{"formula": "Si2N2O glass", "case": "hydrogen interstitial defect, site-averaged", "xc": "DFT-HSE06", "remark": "this method failed its lab check in oxides; a learned potential made the glass; only 6 of 12 sites gave a value", "effective U for charge state 0 [eV]": -1.65}
{"formula": "non-crystalline Ta-Nb-B-Pd (23 at.% Nb, 8 at.% B and 7 at.% Pd, balance Ta)", "xc": "DFT-r2SCAN", "remark": "a learned potential made the glass; this method failed its lab check", "κ_tot at 600 K [W/mK]": 10.8}